Computed values

Formula & Space group & System & Functional & Remark & Surface energy [J/m2] \\
\hline
orthorhombic WRu2Ir & No. 63 & (110) face & r2SCAN & - & 2.94 \\
W2TeSe3 & R3m & (01-18) surface & r2SCAN+rVV10 & may be polar & 0.60 \\
cubic Sr4Be4Ge19 & No. 217 & (110) face & r2SCAN & may be polar & 0.96 \\
orthorhombic ZnGaSnAs3 & No. 44 & (001) face & r2SCAN+rVV10 & - & 0.80 \\
monoclinic Cu3POSe3 & No. 8 & (11-1) face & r2SCAN & - & 0.31 \\
rhombohedral SrCaS2 & No. 166 & (10-14) face & r2SCAN+rVV10 & - & 0.59 \\
monoclinic Na2MgSiSe4 & No. 5 & (011) face & r2SCAN & - & 0.33 \\
CaHf4O9 & P-1 & (01-2) surface & r2SCAN & - & 1.03 \\
orthorhombic gadolinium pyrosilicate & No. 62 & (210) face & r2SCAN & - & 1.12 \\
monoclinic BiAl(AsO3)(BO3) & No. 4 & (100) face & r2SCAN & - & 0.63 \\
Ba40MoCBi15O15 & Cm & (011) surface & r2SCAN+rVV10 & - & 0.49 \\
tetragonal Zr3Si2 & No. 127 & (221) face & r2SCAN & - & 2.09 \\
TbCrSi & P4/nmm & (001) surface & r2SCAN & - & 0.85 \\
tetragonal CrTi2N3 & No. 129 & (001) face & r2SCAN & - & 1.39 \\
monoclinic La2Ti3O9 & No. 10 & (010) face & r2SCAN & may be polar & 1.16 \\
rhombohedral Mg3Ge2Se2 & No. 166 & (01-15) face & r2SCAN+rVV10 & - & 0.62 \\